First-principles data

[PET-OMat-S (machine-learned potential)] Sc4Te3 (R-3m): C44 = 40.46 GPa, Voigt-Reuss-Hill Poisson ratio ν_VRH = 0.304, longitudinal wave velocity of the polycrystalline aggregate = 4.279 km s⁻¹, speed of sound (shear waves, polycrystal) = 2.272 km s⁻¹, Debye temperature (elastic) = 254.8 K
[MACE-MPA-0 (machine-learned potential)] Ir3Pb2Se2 (R-3m) (remark: doubtful: it relaxed to a cell whose proportions differ from the given one's by over 8%): C44 = 21.63 GPa, Voigt-Reuss-Hill Poisson ratio ν_VRH = 0.332, longitudinal wave velocity of the polycrystalline aggregate = 2.906 km s⁻¹, speed of sound (shear waves, polycrystal) = 1.456 km s⁻¹, Debye temperature (elastic) = 176.3 K
[SevenNet-0 (machine-learned potential)] NbSi5C6 (P3m1): C44 = 80.14 GPa, Voigt-Reuss-Hill Poisson ratio ν_VRH = 0.290, longitudinal wave velocity of the polycrystalline aggregate = 9.412 km s⁻¹, speed of sound (shear waves, polycrystal) = 5.122 km s⁻¹, Debye temperature (elastic) = 763.0 K
[PET-OMat-S+D3(BJ) (machine-learned potential)] rhombohedral MoSeTe (R3m): C44 = 21.61 GPa, Voigt-Reuss-Hill Poisson ratio ν_VRH = 0.216
[MACE-MPA-0 (machine-learned potential)] tetragonal CaAl2ZrO6 (P4/mmm): C44 = 133.5 GPa, Voigt-Reuss-Hill Poisson ratio ν_VRH = 0.222, longitudinal wave velocity of the polycrystalline aggregate = 8.784 km s⁻¹, speed of sound (shear waves, polycrystal) = 5.248 km s⁻¹, Debye temperature (elastic) = 802.6 K
[SevenNet-0 (machine-learned potential)] rhombohedral Fe2CuNi (R-3m): C44 = 36.23 GPa, Voigt-Reuss-Hill Poisson ratio ν_VRH = 0.324, longitudinal wave velocity of the polycrystalline aggregate = 5.277 km s⁻¹, speed of sound (shear waves, polycrystal) = 2.695 km s⁻¹, Debye temperature (elastic) = 401.4 K
[SevenNet-0 (machine-learned potential)] TaSiC2 (P63mc): C44 = 54.84 GPa, Voigt-Reuss-Hill Poisson ratio ν_VRH = 0.340, longitudinal wave velocity of the polycrystalline aggregate = 6.085 km s⁻¹, speed of sound (shear waves, polycrystal) = 2.998 km s⁻¹, Debye temperature (elastic) = 434.9 K
[PBEsol] rutile hafnium oxide: C44 = 102.7 GPa, Voigt-Reuss-Hill Poisson ratio ν_VRH = 0.299; vs observed: HfO2 (phase not stated): Poisson's ratio = 0.2